First-principles data

Formula & Space group & System & Method & Remark & Result \\
\hline
Br in place of one Al atom 1.1 Å below the Al-terminated Al3Ti(110) surface & - & Br relaxes off the site & r2SCAN+rVV10 on rescaled rev-vdW-DF2 geometries & the same calculation in rev-vdW-DF2 missed its lab check on pure metals & substitution energy (Br taken from gaseous HBr minus ½ H2, Al returned to solid Al) 0.70 eV; segregation energy (from the like site 4.0 Å deep, negative if this site is favored) -1.32 eV \\
HfSiO4 & I41/amd & interstitial P & DD-RSH-CAM & a lower state may be missing; a further charge may be stable; the carriers may be the host's own; a charge may not be stable; this method missed its lab check & lowest stable charge -5 e \\
CH$_2$CH* → CH$_2$* + CH* on Ru(0001) & - & - & rev-vdW-DF2 & not checked against measurements & reaction energy (each species adsorbed separately) -0.38 eV \\
gas-phase dissociative ionization e⁻ + SiF3(OEt) → SiF3 + OEt⁺ (rearranged) + 2 e⁻ & - & - & ωB97M-V//ωB97X-D3(BJ) & not checked against measurements & thermochemical threshold energy at 0 K 11.66 eV \\
hydroxylated α-cristobalite SiO$_2$(101) (single silanols, 4.9 OH/nm²) & - & surface O atom (bonded to Si, and to Zr of the adsorbate; 0.2 Å below the adsorbate-free surface's top heavy atom) beside the adsorbed product of the step O-H* + ZrCp(NMe2)3 → O-Zr(C5H5)(NMe2)2* + HNMe2, coverage 0.61 per nm² & r2SCAN on r2SCAN+rVV10 geometries & the product may have lower forms & Bader charge of O (ground state) -1.49 e; Bader charge of O (with the core hole, counting its charge) -0.85 e \\
copper incorporated at one Si lattice site 3.2 Å beneath the Mo$_3$Si(110) surface (Si-terminated) & - & - & RPBE on rescaled rev-vdW-DF2 geometries & the same calculation in rev-vdW-DF2 missed its lab check on pure metals & substitution energy (Cu taken from solid Cu, Si returned to solid Si) 1.43 eV \\
aqueous reaction H2O + H16GeSi9 (SMILES [SiH2]1[SiH]2[SiH2][SiH]3[SiH2][SiH]1[SiH2][SiH]([SiH2]2)[GeH2]3) → H18GeOSi9 (SMILES O[SiH]1[SiH2][SiH]2[SiH2][SiH]([GeH3])[SiH2][SiH]([SiH2]1)[SiH2]2) & - & undissociated molecules at 1 mol/L in pure water, no explicit solvent & LC-ωPBE-D3(BJ)/SMD//B3LYP-D4 & checked against only a few measurements & Gibbs energy of reaction at 25 °C 1.2 kJ/mol \\
amorphous In-Zn-O with In:Zn = 2:1 & - & In atom (bonded to 5 O; to 6 O without the defect; 3.55 Å from the defect) at interstitial H (charge +1; as a hydroxyl; nearest metals In at 2.4 Å, In at 2.7 Å, In at 2.8 Å, In at 2.9 Å and In at 3.3 Å) & r2SCAN & such values missed their lab check, which had only other elements; a learned potential made the glass & quadrupole coupling C_Q of ¹¹⁵In -222 MHz; field-gradient asymmetry η 0.70 \\
gas-phase dissociation Ir(Me-amd)(C2H4)⁺ → Ir(C2H4) + Me-amd⁺ (rearranged) & - & Me-amd: N,N'-dimethylacetamidinato & ωB97M-V//ωB97X-D3(BJ) & not checked against measurements & dissociation energy at 0 K 5.56 eV \\
cleavage of adsorbed SiH$_3$OC(CF$_3$)(CHC(CF$_3$)(O)) into surface-bound hexafluoroacetylacetonate and SiH$_3$ on the (211) face of iridium & - & hfac: hexafluoroacetylacetonate & r2SCAN+rVV10//rev-vdW-DF2 & the same calculation in rev-vdW-DF2 missed its lab check; it probably has a faster way to split; only an estimate, as no saddle converged; a reactant or product has no intact minimum; further bonds break past the saddle & activation barrier from the adsorbed reactant 0.27 eV; energy of the transition state relative to the gas-phase reactant -3.02 eV \\
a-Si$_3$N$_4$ with an areal density of 4.3 per nm² for NH$_2$ and 4.3 per nm² for NH & - & reaction [C2H4S2]H* + HfCl4 → [C2H4S2]HfCl3* + HCl at a full inhibitor layer of 1,2-ethanedithiol (bound by ethanedithiol + NH2* → C2H5S2* + NH3; 3.4 per nm²), less one molecule per cell,, 1.16 nm² cell & optB88-vdW//r2SCAN+rVV10 & not checked against measurements; its edge-sharing tetrahedra may be unusually reactive; one patch of a glass that a learned potential made; the reference layer relaxed to a lower form; the slab has a lower form & reaction energy (from the separated reactants to the adsorbed products) -0.22 eV; reaction energy (from the separated reactants to the separated products) 0.34 eV \\
Zn/Nb co-substituted wurtzite GaN with cation-site fractions of 4.17% Zn and 2.08% Nb & - & stress-free, one quasi-random Ga45Zn2NbN48 cell & r2SCAN & not checked against measurements & lattice constant a 3.194 Å; lattice constant c 5.193 Å \\